Q: What does PBEsol give for Ba2Cd2SeS3O16 [P1]?
A: The enthalpy of mixing ΔH_mix from the R-3 end members BaCdS2O8 and BaCdSe2O8 is 2.010 meV atom⁻¹.